CsSrUCl6 in P-31c, no. 163 by HSE06 hybrid DFT => maximum absolute site-projected moment within U spheres 2.72 μ_B
FeAlF6 in P-31c, no. 163 by HSE06 hybrid DFT => maximum absolute site-projected moment within Fe spheres 4.16 μ_B